Calculations on ordered Sn-for-Ge substitution (1 per 16 Ge sites) in germanium in #227 (charge-neutral Ge₁₅Sn cell with F-43m symmetry, sheared on the (111) plane in the [11-2] direction, remaining stresses relaxed to zero) with r²SCAN yield a d(Ge–Sn) of the most stretched bond at shear strain γ = 38.5% of 2.706 Å.